Computed values

Compound; Space group; System; Theory; Remark; Result
Ni2AgSn; Ama2, no. 40; -; r2SCAN+SOC; -; DOS within ~0.2 eV of EF 0.622 states/eV per atom
MgWPt2; P4/mmm, no. 123; Ag dopant on a Mg site, 1 in 8; r²SCAN; -; substitution energy 0.98 eV
TiRh5Ga4; P4/mmm; (110) surface, 8.3 Å film; r²SCAN; -; DOS within ~0.2 eV of EF 0.454 states/eV per atom
Ni5Al3(100); Pbam, no. 55; 9.9 Å film; BLYP; -; vacuum work function 3.79 eV
Ir3RhIn4; I4/mmm, no. 139; neutral N at an interstitial site, 32-atom cell; HSE; -; DOS within ~0.4 eV of EF 0.385 states/eV per atom
ZrCuGa; P-6m2; (11-20) surface, 8.3 Å film; DFT-LDA; doubtful: the cells may differ in a second way, such as a distortion that only some of them made, so their differences needn't come from the stated change; vacuum work function 4.26 eV
CaRh6As4; P-6m2, no. 187; Ge dopant on an As site (9-fold site), 1 in 12; GGA-PBEsol; -; DOS within ~0.4 eV of EF 0.462 states/eV per atom
K2Pb2O3; I213; F substituting for O, 1 in 12; optPBE-vdW; doubtful: it includes the strain energy of another functional's geometry; substitution energy -0.66 eV
Sb2H8IBr; P4mm; -; PET-OMAD-S+D3(BJ) (machine-learned potential); -; average volume per atom 14.4 A^3/atom
SrOs2O6; P-31m, no. 162; -; HSEsol; -; theoretical E_gap 0.19 eV
AuO(110); I4_1/a, no. 88; 9.6 Å film; HSE; -; IP 6.66 eV
Y6RuGa2(10-10); P-62m, no. 189; 13.4 Å film; optPBE-vdW; -; DOS within ~0.2 eV of EF 1.210 states/eV per atom
BiInSb2Se6; Cm; sheet, 1 layer; HSE06+D3; doubtful; E_vac − E_CBM 4.55 eV
Cs2GeAs2; Ibam; neutral Ge-on-As antisite, 30-atom cell; r2SCAN+rVV10; -; "net spin magnetization integrated over the cell 1 μB; maximum local spin moment 0.285 μB"
VWAsP(100); Pmn2_1, no. 31; 9.8 Å film; r2SCAN+SOC; -; vacuum work function 4.54 eV
MgCd3S3Se; P3m1; neutral S vacancy (site 1 of 3), 32-atom cell; r²SCAN; -; "average displacement of first-nearest-neighbor atoms away from the defect site -0.181 Å; largest displacement of a host atom 0.836 Å"
Sn3ZnO4; Amm2, no. 38; 2D form, 2 layers; HISS; -; "theoretical minimum direct band gap 2.851 eV; mh* (harmonic average over directions) 0.861 m0"
MoNiB2; P21/m; (010) surface, 7.6 Å film; r²SCAN; -; γ_surf 3.27 J/m2
Co6GaAl5(010); Cmmm, no. 65; 18.0 Å film; r2SCAN+rVV10; -; DOS within ~0.2 eV of EF 0.421 states/eV per atom
TiTaMoIr; F-43m, no. 216; -; PET-MAD-S 1.6 (machine-learned potential); -; lowest optical phonon frequency at Γ (imaginary shown as negative) 137.6 cm⁻¹
CaNb3O6; Immm, no. 71; Cl dopant on an O site (site 3 of 3), 1 in 24; WC; doubtful: it includes the strain energy of another functional's geometry; substitution energy 4.27 eV
Bi4Sb2Se4Te5; Cm; -; HSE06+D3; -; average volume per atom 31.7 A^3/atom
Sr2AgAuBi2; P-4m2, no. 115; -; TM; -; "DOS within ~0.4 eV of EF 0.130 states/eV per atom; SrAuBi–SrAgBi mixing energy (F-43m endmembers as reference) 2.145 meV atom⁻¹"
ordered Hg0.6Zn0.4Te(010); Imm2, no. 44; 11.2 Å film; DFT-LDA; -; E_vac − E_CBM 4.44 eV
In3PAs2; Pm, no. 6; -; GGA-PBEsol; -; average volume per atom 27.3 A^3/atom
Ba3Ge2Si2; Immm, no. 71; neutral Si vacancy, 35-atom cell, from the pure elements; HSE; doubtful: it includes the strain energy of another functional's geometry; formation energy 0.44 eV
LuHf2In5; Cmmm, no. 65; -; OFR2; doubtful: it includes the strain energy of another functional's geometry; Lu3In5–Hf3In5 mixing energy (Cmmm endmembers as reference) 61.37 meV atom⁻¹
Sr6AgIn; Fmmm, no. 69; -; GGA-PBEsol; doubtful: it relaxed to a cell whose proportions differ from the given one's by over 8%; theoretical E_gap 0.00 eV
Y2Pt4InAl; P-3m1, no. 164; -; PET-MAD-S 1.6 (machine-learned potential); -; "arithmetic mean of the Voigt and Reuss shear moduli 46.25 GPa; Young's modulus (Voigt–Reuss–Hill average) 123.2 GPa; elastic stiffness coefficient c11 201.2 GPa; elastic stiffness coefficient c12 113.6 GPa; elastic stiffness coefficient c13 89.33 GPa; elastic stiffness coefficient c33 143.4 GPa"
Mg7In; C2/m, no. 12; neutral In self-interstitial, 32-atom cell, Mg-rich; r2SCAN+SOC; doubtful: it includes the strain energy of another functional's geometry; formation energy 1.75 eV
Ti2IrSi2; P4/mbm, no. 127; Au dopant on an Ir site, 1 in 8; GGA-PBEsol; -; DOS within ~0.4 eV of EF 0.540 states/eV per atom
Y3PS2; C2/m, no. 12; -; GGA-PBEsol; -; average volume per atom 20.9 A^3/atom